Simulation summary

We ran DFT-HSE06 on Ca replacing Al paired with N replacing O in alpha-Al2O3 (charge +1, spin 1/2, about C1 symmetry, nucleus: O with 3 Al at 1.85 to 2.13 Å, 2.18 Å from the atom with the most spin) (remark: this charge is never the stable one) and found that its isotropic hyperfine parameter a for ¹⁷O is -97.3 MHz, its axial component of the ¹⁷O hyperfine tensor, (A∥ − A_iso)/2 is -42.3 MHz, its ¹⁷O nuclear quadrupole coupling e²Qq/h is 3.57 MHz, its η_EFG is 0.73, its net unpaired spin inside the atomic Voronoi polyhedron is 0.251 electrons and its atomic s spin population ρs (PAW sphere) is 0.013 electrons.

We ran rev-vdW-DF2 on Si2Cl6 adsorbed on the Co/Si-terminated (100) surface of CoSi precovered with Co at 20.5 nm⁻² (surface cell area 1.17 nm²) (remark: this method missed its lab check on clean surfaces; it may split as it lands) and found that its Ead (negative = bound) is -0.93 eV.

We ran DD-r2SCAN on B replacing Si paired with F replacing O in hafnon (HfSiO4) (minimum-energy configuration at every charge state) (remark: not checked against measurements) and found that its P_min (q = 0), lowest principal value of the elastic dipole tensor Pij (P > 0 for expansion) is -11.6 eV, its P2 (q = 0), elastic dipole tensor eigenvalue with P1 ≤ P2 ≤ P3 (positive for expansion) is -8.5 eV and its largest principal value of the elastic dipole tensor in charge state 0 (positive for lattice expansion) is 0.4 eV.

We ran r2SCAN ΔSCF on r2SCAN+rVV10 geometries on a C atom (in a molecule with no bond to the surface; bonded to O and 2 C; one of 2 alike) of intact adsorbed acetylacetone (enol) on α-cristobalite SiO2(101) with 4.9 single silanols per nm² (coverage 0.61 per nm²) (remark: not checked against measurements) and found that its C 1s core-level shift (CLS) vs. C bonded to O and 2 C in gas-phase Hacac (C–O 1.25 Å, C–C 1.43–1.50 Å) is 0.32 eV, its initial-state part of the C 1s shift (relative to C bonded to O and 2 C in gaseous Hacac, C-O 1.25 Å, C-C 1.43 to 1.50 Å) is 1.04 eV and its final-state (screening) part of the C 1s shift (relative to C bonded to O and 2 C in gaseous Hacac, C-O 1.25 Å, C-C 1.43 to 1.50 Å) is -0.72 eV.

When HfOsGe (P-62m) is calculated with DFT-PBEsol (remark: not checked against measurements; the lattice has imaginary phonons at 295 K in one or more functionals), the areal ballistic conductance for transport normal to the (0001) plane is 0.765 ×10¹⁵ S/m², the areal ballistic conductance for transport normal to the (10-10) plane is 0.239 ×10¹⁵ S/m², the areal ballistic conductance for transport normal to the (11-20) plane is 0.237 ×10¹⁵ S/m², the areal ballistic conductance for transport normal to the (10-11) plane is 0.667 ×10¹⁵ S/m² and the ballistic conductance per area, mean over all planes is 0.478 ×10¹⁵ S/m².

When the reaction MoO(PhEt)* → MoO* + PhEt* on Mo(110) (PhEt: ethylbenzene) is calculated with harmonic transition-state theory on RPBE//rev-vdW-DF2 (remark: an adsorbate's ring lies on the surface, and has nearly left its metal; the saddle has no imaginary mode on a rigid slab), the decadic logarithm of the forward rate coefficient in s⁻¹ at 200 °C is 5.4, the decadic logarithm of the forward rate coefficient in s⁻¹ at 300 °C is 6.7 and the decadic logarithm of the forward rate coefficient in s⁻¹ at 400 °C is 7.6.

We ran PW6B95-D3(BJ)//ωB97X-D3(BJ) on the protolysis reaction Ti(CH3)Cl3(g) + (CH3)2NNH2(g) → Ti(CH3N(CH3)NH)Cl3(g) + CH4(g) (remark: the same calculation in ωB97M-V missed its lab check on activation energies) and found that its ΔH‡(298 K) relative to separated reactants on the singlet surface is 33.3 kJ mol⁻¹.

When In on Ru's site in amorphous Ru50Zr50 (mean over sites) is calculated with DFT-r2SCAN (remark: a learned potential made the glass), the Bader partial charge of indium is -0.56 e, the volume enclosed by the zero-flux surfaces around In is 21.7 Å3, the local magnetic moment of In is 0 μ_B and the nearest-neighbor distance of In is 2.74 Å.

We ran PBEsol ΔSCF on r2SCAN+rVV10 geometries on a Ti atom (bonded to 4 I, and to Co and 3 Si of the surface) of intact adsorbed TiI4 on CoSi2(111) (bare, Si-Co-Si termination) (surface coverage 0.91 nm⁻²) (remark: not checked against measurements; partly dissociated, with a bond stretched by over 18%; at best metastable, as a reacted form is lower; less sure for a transition metal in a compound) and found that its core-level Ti 2p3/2 binding-energy shift (relative to Ti bonded to 4 I in gaseous titanium tetraiodide, after adding the adsorbate-free surface's work function) is -2.85 eV.

When a (701) slab of Pt (Fm-3m) (unreconstructed (100) vicinal) is calculated with LDA on rescaled PBEsol geometries (remark: not checked against measurements), the WF is 5.93 eV. As measured, Pt (Fm-3m) has a work function of 5.7 eV (approximate value).

When substitutional S paired with substitutional Zn in Si (minimum-energy configuration at every charge state) is calculated with DFT-r2SCAN, the P_min (q = 0), lowest principal value of the elastic dipole tensor Pij (P > 0 for expansion) is -0.1 eV, the P2 (q = 0), elastic dipole tensor eigenvalue with P1 ≤ P2 ≤ P3 (positive for expansion) is 0.2 eV and the largest principal value of the elastic dipole tensor in charge state 0 (positive for lattice expansion) is 0.2 eV.

When magnesium- and zirconium-codoped wurtzite AlN, with 16.7% and 16.7% of cation sites occupied, respectively (Al32Mg8Zr8N48 SQS (one configuration), (0001) film strained biaxially by +2%, homogeneous +P to -P or reverse switching through the layered hexagonal structure) is calculated with HSE06 on r2SCAN+rVV10 geometries, the theoretical band-gap energy (at the transition state) is 1.69 eV.

We ran DFT-r2SCAN on Zn at the Σ3 (112)[1-10] symmetric tilt grain boundary in fcc Rh (substituting for Rh, 1.41 solute atoms per nm²) and found that its nearest-neighbor Zn-Rh distance (shortest) is 2.58 Å, its Bader-analysis charge state of the zinc solute (negative = electrons gained) is 0.47 e and its additional expansion perpendicular to the boundary plane vs. the clean boundary is -0.01 Å.

We ran DFT-HSE06 on near-interfacial V_O in an amorphous HfO2/Al2O3 bilayer, both layers amorphous (depth in a-Al2O3 = 0.1 Å, relative to interface 1) (remark: one site in one model; one charge is only metastable; the glass itself may hold the carrier; this method missed its lab check) and found that its trap energy ET − EV for the -1/-2 transition, with respect to the a-HfO2 valence band is 5.53 eV.

When Fe (Im-3m) (in tension along [110], other stresses relaxed) is calculated with DFT-PBEsol (remark: past the first instability in PBEsol), the stiffness of the softest long-wavelength acoustic mode at a tensile strain of 15% is -1.5 GPa, the stiffness of the softest long-wavelength acoustic mode at a tensile strain of 17.5% is -3.3 GPa and the stiffness of the softest long-wavelength acoustic mode at a tensile strain of 27.5% is -22.1 GPa.

When the reaction Sn-O + CH3OH → Sn-OCH3 + H-O of one molecule with one Sn-O bond in SnO2 (amorphous) (one site chosen for a low-lying TS, d(Sn–O) = 1.92 Å, ∠Sn–O–Sn = 140°, 6 O on the attacked Sn, 2 Sn on the leaving O) is calculated with r2SCAN on r2SCAN+rVV10 geometries (remark: the same calculation in r2SCAN+rVV10 missed its lab check on reaction energies; a learned potential made the glass; other bonds change too; the search is unsure in glasses with a metal; the attacked bond doesn't fully break), the ΔrE relative to the infinitely separated molecule and glass, negative if exoergic is 1.10 eV.